Task: estimate the HSE06 result for a germanium dopant on a gallium site in GaAl2BAs4 in Pmm2 (1 in 4) (remark: doubtful: it includes the strain energy of another functional's geometry).
Answer: substitutional energy 1.71 eV

Task: estimate the HSE06 result for a cadmium dopant on a zinc site in Y5AgZn2 in Fmmm (1 in 8).
Answer: substitutional energy 0.19 eV